Task: estimate the r2SCAN meta-GGA result for NiPd2Sn [P4/mmm].
Answer: bulk modulus 173 GPa

Task: estimate the MACE-MPA-0 (machine-learned potential) result for ScInTe2 [P63/mmc].
Answer: bulk modulus 28 GPa

Task: estimate the PET-MAD-S 1.6 (machine-learned potential) result for ordered Mg0.5Hg0.5BeTe2 [P3m1].
Answer: bulk modulus 44 GPa

Task: estimate the PET-OMAD-S (machine-learned potential) result for SrO2 [C2/c].
Answer: bulk modulus 76 GPa

Task: estimate the SevenNet-l3i5 (machine-learned potential) result for W2Rh [Fd-3m].
Answer: bulk modulus 334 GPa

Q: What does MACE-MPA-0 (machine-learned potential) give for Ca2Pt3Sb [R-3m]?
A: The bulk modulus is 100 GPa.

Q: What does PET-OMat-S (machine-learned potential) give for MnCd3Te4 [P-43m] (remark: not the ground state)?
A: The bulk modulus is 37 GPa.

Q: What does MACE-MPA-0 (machine-learned potential) give for K3RbSr4Bi4 [I4mm]?
A: The bulk modulus is 13 GPa.

Task: estimate the PET-OMat-S (machine-learned potential) result for La2IrAg [P21/m].
Answer: bulk modulus 51 GPa

Task: estimate the DFT (PBEsol) result for Nb3Mo4Cu [I4/mmm].
Answer: bulk modulus 220 GPa

Task: estimate the DFT (PBEsol) result for Ba2BiSbO2Te3 [Cm].
Answer: bulk modulus 35 GPa

Task: estimate the DFT (PBEsol) result for In4P2AsSb [R3m].
Answer: bulk modulus 56 GPa